{"compound": "Si dangling bond backed by two C and one N near the nitrided SiO₂/4H-SiC(11-20) interface", "system": "0.6 Å into the 4H-SiC from interface 2, total charge 0, reaction: Si-H + H2O → Si-OH + H2", "method": "r2SCAN", "remark": "one path at one site in one model; an end point may not be fully relaxed; not checked against measurements", "EIS − [E(neutral passivated site) + E(H2O, gas)] [eV]": 1.16, "transition-state energy ETS referenced to the isolated neutral passivated dangling bond and H2O(g) [eV]": 1.67, "final-state energy relative to the isolated neutral passivated site and gas-phase H2O [eV]": -0.85}
{"compound": "two-atom system of uncharged W and Hg in free space", "system": "energetically most favorable electronic state identified", "method": "scalar-relativistic r2SCAN", "ΔE from the lowest to the next-lowest electronic configuration found at R = 1.2 Å [eV]": 0.56, "ΔE from the lowest to the next-lowest electronic configuration found at R = 1.3 Å [eV]": 0.62, "ΔE from the lowest to the next-lowest electronic configuration found at R = 1.4 Å [eV]": 0.43, "ΔE from the lowest to the next-lowest electronic configuration found at R = 1.5 Å [eV]": 0.05, "ΔE from the lowest to the next-lowest electronic configuration found at R = 1.6 Å [eV]": 0.17, "ΔE from the lowest to the next-lowest electronic configuration found at R = 1.8 Å [eV]": 0.07}
{"compound": "HCl surface species on an Al3Ti(110) slab with aluminum termination", "method": "detailed balance with unit sticking on r2SCAN+rVV10//rev-vdW-DF2", "remark": "the same calculation in rev-vdW-DF2 missed its lab check on binding energies", "log₁₀ of the desorption rate coefficient in s⁻¹ at 200 °C": 11.4, "log₁₀ of the desorption rate coefficient in s⁻¹ at 300 °C": 11.7, "log₁₀ of the desorption rate coefficient in s⁻¹ at 400 °C": 11.9}
{"compound": "wurtzite Al0.75Sc0.25N alloyed with La at 8.33% of the cation sites", "system": "stress-free, Al32Sc12La4N48 SQS supercell, one configuration", "method": "PBEsol", "longitudinal acoustic velocity along c (open circuit) [km s⁻¹]": 8.16}
{"compound": "the gas-phase reaction Zr(OH)4 → Zr(OH)3 + OH", "method": "CCSD(T)//PBE0-D3(BJ)", "remark": "not checked against measurements", "reaction enthalpy for bond cleavage at 298 K [kJ mol⁻¹]": 517.1}
{"compound": "tungsten silicide (WSi2)", "space_group": "No. 139", "system": "vacancy-mediated migration of Ni, at a Si lattice site with a paired Si vacancy, rich limits bounded by the pure elements or by spontaneously forming vacancies, no competing compounds included", "method": "PBEsol on r2SCAN geometries", "remark": "the same calculation in r2SCAN missed its lab check; may not be converged with the cell's size; a lower, disordered structure isn't counted; diffusion in real samples may be far faster", "activation energy of diffusion with equilibrium vacancies, W-rich [eV]": 2.56, "activation energy of diffusion with equilibrium vacancies, Si-rich [eV]": 3.23}
{"compound": "β-Si3N4(0001) termination carrying 6.0 NH2 + 6.0 NH per nm²", "system": "Si atom (in H7HfIN3Si; bonded to 2 H, N and I) of the adsorbed product of the step Hf-N-H* + SiH2I2 → Hf-N-SiH2I* + HI (earlier: HfCl4 binds at N-H and loses Cl as HCl, then NH3 replaces the grafted group's Cl with NH2, releasing HCl (three times)), surface coverage 0.67 nm⁻²", "method": "r2SCAN ΔSCF on r2SCAN+rVV10 geometries", "remark": "not checked against measurements; the product may have lower forms", "Si 2p3/2 core-electron binding energy shift (ΔCEBE) from Si attached to 2 H and 2 I in an isolated SiH2I2 molecule [eV]": -3.05, "Si 2p3/2 core-level shift in the initial-state approximation, referenced to Si with 2 H and 2 I bonded neighbours in gaseous SiH2I2 [eV]": -2.35, "final-state contribution to the Si 2p3/2 core-level shift relative to Si bonded to 2 H and 2 I in gas-phase SiH2I2 [eV]": -0.70}
{"compound": "ZrO2:(Y,Nb) in the polar Pca2₁ phase, on 12.5% and 12.5% of cation sites respectively", "system": "σ = 0, Zr24Y4Nb4O64 SQS (one configuration), homogeneous P reversal through P4_2/nmc", "method": "PBEsol", "remark": "the same calculation in r2SCAN+rVV10 missed its lab check; real films switch at far lower fields", "Ec (intrinsic, max. path slope, forward) [MV/cm]": 7.2, "intrinsic Ec from the steepest slope of the path (backward) [MV/cm]": 8.0}
{"compound": "CaCu2Ge2", "space_group": "I4/mmm", "method": "RPBE + Boltzmann transport", "remark": "the same calculation in r2SCAN missed its lab check", "a-axis phonon-limited resistivity at 373 K [uOhm cm]": 18.4, "c-axis phonon-limited resistivity at 373 K [uOhm cm]": 9.70, "direction-averaged phonon-limited resistivity at 373 K [uOhm cm]": 14.2}
{"compound": "intermetallic Al3Zr", "space_group": "No. 139", "system": "Zr_Al–Al_i defect pair, energetically most favorable configuration among those sampled, ZrAl3 prototype, Strukturbericht D0_23", "method": "RPBE + dilute-defect thermodynamics with r2SCAN vibrations", "remark": "not checked against measurements", "base-10 logarithm of the equilibrium number of defects per lattice site at 400 °C in the stoichiometric compound": -24.1, "base-10 logarithm of the equilibrium number of defects per lattice site at 400 °C in off-stoichiometric material with 0.2 at.% excess aluminum": -31.3, "base-10 logarithm of the equilibrium number of defects per lattice site at 400 °C in off-stoichiometric material with 0.2 at.% excess zirconium": -18.2}
{"compound": "amorphous InGaZnO_x (In/Ga/Zn molar ratio 3/1/2)", "system": "O atom (bonded to 2 In, 1 Ga and 1 Zn; 3.91 Å from the defect) at interstitial H (charge +1; as a hydroxyl; nearest metals In at 2.6 Å, In at 2.6 Å, In at 2.7 Å, Ga at 2.8 Å and Ga at 2.9 Å)", "method": "LAK on r2SCAN geometries", "remark": "such values missed their lab check; a learned potential made the glass", "electric quadrupole coupling constant C_Q of the O-17 nucleus [MHz]": 2.10}
{"compound": "titanium silicide (Ti5Si3)", "space_group": "No. 193", "system": "v_Si defect", "method": "RPBE + transition-state theory with r2SCAN vibrations", "remark": "the same calculation in r2SCAN missed its lab check on diffusion in compounds; a lower path may exist", "log10 of the basal-plane defect diffusion coefficient in cm²/s at 300 °C": -33.8}
{"compound": "GB diffusion of In in the Σ5 (310)[001] symmetric tilt GB of fcc Cu", "method": "r2SCAN", "remark": "this method missed its lab check", "Q along [001] (formation + migration) [eV]": 1.60, "Q along [1-30] (formation + migration) [eV]": 1.71, "minimum activation energy over directions, referenced to bulk diffusion [eV]": -0.09, "difference between grain-boundary and bulk activation energies plus segregation energy (lowest-barrier direction) [eV]": -1.15}
{"compound": "bixbyite In2O3", "space_group": "No. 206", "system": "O_i–W_In complex, q = +3, 6-fold coordinated In site, host In–O bond lengths 2.13–2.23 Å", "method": "r2SCAN", "In Bader charge (one atom, 3.1 Å from the defect center) [e]": 1.94, "In Bader charge (one atom, 3.2 Å from the defect center) [e]": 1.95, "In Bader charge (one atom, 3.4 Å from the defect center) [e]": 1.94, "O Bader charge (one atom, 3.5 Å from the defect center) [e]": -1.27, "O Bader charge averaged over 2 atoms located 3.6 Å from the center of the defect [e]": -1.27, "In Bader charge averaged over 2 atoms located 3.9 Å from the center of the defect [e]": 1.94}
{"compound": "amorphous InGaZnO4 cooled from the melt at 3 K/ps", "system": "O atom (bonded to 1 Ga and 3 Zn; 3.03 Å from the defect) at an O vacancy (charge 0; the missing O was bonded to 2 Ga and 1 Zn; nearest metals Zn at 1.4 Å, Ga at 1.6 Å, Ga at 2.6 Å, Ga at 3.2 Å and Zn at 3.5 Å)", "method": "LAK on r2SCAN geometries", "remark": "such values missed their lab check; a learned potential made the glass", "electric quadrupole coupling constant C_Q of the O-17 nucleus [MHz]": 2.06}
{"compound": "free-standing HfO2 slab (parent phase: tetragonal P42/nmc, orientation: (112), cation layers: 8)", "system": "indices based on a 3.6 × 3.6 × 5.2 Å unit cell, 1×2 in-plane supercell, no adsorbates", "method": "LDA on r2SCAN+rVV10 geometries", "remark": "not checked against measurements", "bulk energy difference ΔE, parent phase minus monoclinic (P21/c) phase [meV per cation]": 114.6}